DFT results

[PBE+D3(BJ)] ordered HfS₀.₅Se₁.₅ [P3m1, #156], (0001) plane strained biaxially by -0.5%: strain energy per atom = 0.551 meV per atom, average in-plane stress (σ_xx + σ_yy)/2 (tensile > 0) = -0.749 GPa
[PBEsol] ordered Sn₀.₅Si₀.₅Se₂ [C2, #5], under biaxial strain of +1% in the (001) plane, other dimensions fixed: strain energy per atom = 0.954 meV per atom, average in-plane stress (σ_xx + σ_yy)/2 (tensile > 0) = 0.522 GPa